DFT results

PBEsol on HSE06 geometries run on zincblende Si0.5Ge0.5, Zn replacing Si, an ordered alloy, charge -1, spin 1/2, about Cs symmetry, nucleus: Si with 4 Ge at 2.40 to 2.41 Å, 6.05 Å from the atom with the most spin, mean of 2 alike (remark: probably depends on the cell's size; the isotropic part lacks core polarization) finished: isotropic ²⁹Si hyperfine coupling a = -7.85 MHz, axial ²⁹Si hyperfine coupling b (A∥ = a + 2b) = -3.40 MHz
HSE06 run on HfSiO4 (I41/amd), Si on Hf's site next to Ti on Hf's site, charge -1, spin 1/2, about Cs symmetry, nucleus: Si with 4 O at 1.63 to 1.65 Å, 3.12 Å from the atom with the most spin (remark: the isotropic part lacks core polarization) finished: isotropic ²⁹Si hyperfine coupling a = -5.62 MHz, axial ²⁹Si hyperfine coupling b (A∥ = a + 2b) = -0.62 MHz
r2SCAN on HSE06 geometries run on 4H-SiC, complex formed by Sc replacing Si and Sc replacing Si, 4H polytype, charge -1, spin 1/2, on the quasi-cubic site of Si and the quasi-cubic site of Si, about C1 symmetry, nucleus: Si with 4 C at 1.81 to 1.89 Å, 1.81 Å from the atom with the most spin, mean of 2 alike (remark: the isotropic part lacks core polarization) finished: isotropic ²⁹Si hyperfine coupling a = 25.5 MHz, axial ²⁹Si hyperfine coupling b (A∥ = a + 2b) = 0.47 MHz
PBEsol on HSE06 geometries run on zircon (ZrSiO4), complex formed by an O-site vacancy and an O-site vacancy, charge -3, spin 1/2, about C1 symmetry, nucleus: Si with 3 O at 1.70 to 1.73 Å, 2.75 Å from the atom with the most spin (remark: the isotropic part lacks core polarization) finished: isotropic ²⁹Si hyperfine coupling a = 12.3 MHz, axial ²⁹Si hyperfine coupling b (A∥ = a + 2b) = -6.36 MHz
PBEsol on HSE06 geometries run on beta-Si3N4 (#176), complex formed by Mg replacing Si and P replacing Si, charge +1, spin 1, about C1 symmetry, nucleus: Si with 4 N at 1.71 to 1.74 Å, 1.74 Å from the atom with the most spin (remark: the isotropic part lacks core polarization) finished: isotropic ²⁹Si hyperfine coupling a = 9.85 MHz, axial ²⁹Si hyperfine coupling b (A∥ = a + 2b) = 0.18 MHz
PBEsol on HSE06 geometries run on diamond cubic Si, Rh interstitial defect, charge +1, spin 1, about Td symmetry, nucleus: Si with 4 Si at 2.36 to 2.40 Å and 1 Rh at 2.75 Å, 2.75 Å from the atom with the most spin, mean of 6 alike (remark: not a gapped ground state in this method; rough, as it's sensitive to the k-mesh; the isotropic part lacks core polarization) finished: isotropic ²⁹Si hyperfine coupling a = -2.00 MHz, axial ²⁹Si hyperfine coupling b (A∥ = a + 2b) = -1.39 MHz
PBEsol on HSE06 geometries run on alpha-quartz SiO2 (P3221), Mg on Si's site next to interstitial Cu, charge +2, spin 3/2, about C1 symmetry, nucleus: Si with 4 O at 1.59 to 1.68 Å, 1.68 Å from the atom with the most spin (remark: the isotropic part lacks core polarization) finished: isotropic ²⁹Si hyperfine coupling a = 10.0 MHz, axial ²⁹Si hyperfine coupling b (A∥ = a + 2b) = 0.12 MHz
r2SCAN on HSE06 geometries run on Si2N2O (Cmc21), B on Si's site next to O on N's site, charge -1, spin 1/2, about C1 symmetry, nucleus: Si with 1 O at 1.65 Å and 3 N at 1.69 to 1.75 Å, 3.07 Å from the atom with the most spin (remark: this charge is never the stable one; the isotropic part lacks core polarization) finished: isotropic ²⁹Si hyperfine coupling a = -188 MHz, axial ²⁹Si hyperfine coupling b (A∥ = a + 2b) = -6.50 MHz
DD-PBE0 on HSE06 geometries run on θ-Al2O3 (C2/m), N on O's site next to Si on Al's site, charge +1, spin 1/2, on the Al site with 4 O at a mean 1.77 Å and the O site with 3 Al at a mean 1.79 Å, about C1 symmetry, nucleus: Si with 3 O at 1.64 to 1.67 Å and 1 N at 1.72 Å, part of the defect, 1.72 Å from the atom with the most spin (remark: the isotropic part lacks core polarization) finished: isotropic ²⁹Si hyperfine coupling a = 38.5 MHz, axial ²⁹Si hyperfine coupling b (A∥ = a + 2b) = 0.51 MHz